Computed values

According to LDA, a substitutional phosphorus impurity at the selenium site (P_Se) (site 1 of 4) in HgZn4SSe4 (R3m, #160) (site fraction 1/12) (remark: doubtful: it includes the strain energy of another functional's geometry) has a substitution energy of 1.57 eV.
According to GGA-PBEsol, K2AgAuS2 (C2/m) has a transverse speed of sound in a polycrystal of 1.421 km/s and an elastic Debye temperature of 158.5 K.
At the GGA-PBEsol level, a (010)-oriented TaNbGe4 surface (C2/m, #12) (film 10.1 angstroms in thickness) shows a surface energy of 2.15 J/m².
At the GGA-PBEsol level, a (110)-oriented Cs2KCrBr6 surface (Fm-3m, #225) (film 11.8 angstroms in thickness) shows a largest spin moment on one atom of 2.849 μB.
According to HSE12s, In substituting for Pb (9-fold site) in Sr5Pb3F (Fmmm) (1 in 12) has a density of states within about 0.4 eV of the Fermi level of 0.493 states/eV per atom.
According to rev-vdW-DF2, Mo2AlC (R3m) has a density of states within about 0.4 eV of the Fermi level of 0.593 states/eV per atom.
According to r²SCAN, MnFe5Ni6 (P4/mmm) has a lattice constant a of 2.549 Å and a lattice constant c of 20.95 Å.
At the HSE level, a neutral missing aluminum atom (V_Al) in BeGaAlSe4 (I-4, #82) (56-atom cell, chemical potentials of the pure elements) shows a formation energy of 5.58 eV.
At the HSE12 level, neutral interstitial selenium (Se_i) in BeZnSe2 (Cm, #8) (32 atoms/cell) shows a theoretical widest gap near the Fermi level of 3.349 eV and a theoretical gap between filled and empty levels of 3.349 eV.
At the HSE level, a neutral missing tin atom (V_Sn) (site 2 of 2) in MgSn2HgTe4 (P2/m, #10) (32-atom cell, chemical potentials of the pure elements) (remark: doubtful: it includes the strain energy of another functional's geometry) shows a formation energy of 0.25 eV.
At the rev-vdW-DF2 level, Ir (I4/mmm, #139) shows a density of states within about 0.4 eV of the Fermi level of 0.979 states/eV per atom.
According to GGA-PBEsol, a (001)-oriented ZrNi4P2 surface (P4_2/mnm, #136) (film 5.3 angstroms in thickness) has a density of states within about 0.2 eV of the Fermi level of 0.827 states/eV per atom.